Calculated properties

formula  space group  functional  result
Ta<sub>2</sub>WCr  P4/mmm, No. 123  r²SCAN  interband ε2 (3 eV) 22; interband ε2 (5 eV) 18
C19H15NO3S  P-1  r2SCAN+rVV10  electrons per atom (filled shells, C 2p) 2.7; band centre from the valence band top (filled shells, C 2p) -5.25 eV; electrons per atom (filled shells, H 1s) 0.7; band centre from the valence band top (filled shells, H 1s) -5.98 eV; electrons per atom (filled shells, O 2p) 4.5; band centre from the valence band top (filled shells, O 2p) -4.15 eV
BaCaN  R3m, No. 160  r2SCAN+rVV10  colour CIELAB (L*) 56; colour CIELAB (a*) 2; colour CIELAB (b*) -5; colour CIELAB (C*) 5
Re<sub>4</sub>Ge<sub>7</sub>  P-4c2, No. 116  r2SCAN shifted to the HSE06 gap  refractive index at 589 nm (across c) 5.41; refractive index at 589 nm (along c) 6.36
LaFe<sub>6</sub>Al<sub>6</sub>  Immm, No. 71  r²SCAN  states at the Fermi level 0.49 per eV per atom
VPdAsO  P4/nmm, No. 129  r²SCAN  volume 15.0 Å³ per atom
FeNi<sub>5</sub>Pt<sub>2</sub>  I4/mmm, No. 139  r²SCAN  colour CIELAB (L*) 87; colour CIELAB (a*) -1; colour CIELAB (b*) 4; colour CIELAB (C*) 4
Sr<sub>2</sub>Rh<sub>12</sub>P<sub>7</sub>  P-3, No. 147  r²SCAN  reflectance (450 nm) 52 %; reflectance (550 nm) 51 %; reflectance (633 nm) 54 %; reflectance (650 nm) 54 %
Na<sub>3</sub>PaSn<sub>2</sub>S<sub>6</sub>  C2/m, No. 12  r²SCAN  mean Bader basin volume (Na) 9.7 Å³; mean Bader basin volume (Pa) 18.9 Å³; mean Bader basin volume (Sn) 22.3 Å³; mean Bader basin volume (S) 32.2 Å³
Tl<sub>3</sub>(SeH)<sub>4</sub>  P-1, No. 2  r2SCAN+rVV10  computed band gap with spin-orbit coupling 0.00 eV
MgZr<sub>5</sub>In<sub>4</sub>  P4/mmm, No. 123  r²SCAN  interband ε2 (3 eV) 15; interband ε2 (5 eV) 11
BaCuScTe2S  Cmcm  r2SCAN+rVV10  electrons per atom (filled shells, Ba 5p) 6.0; band centre from the valence band top (filled shells, Ba 5p) -13.51 eV; electrons per atom (filled shells, Cu 3d) 9.8; band centre from the valence band top (filled shells, Cu 3d) -2.30 eV; electrons per atom (filled shells, Sc 3d) 1.7; band centre from the valence band top (filled shells, Sc 3d) -2.75 eV